Bi2Hg (P6/mmm); GGA-PBE; average volume per atom: 30.9 Å³/atom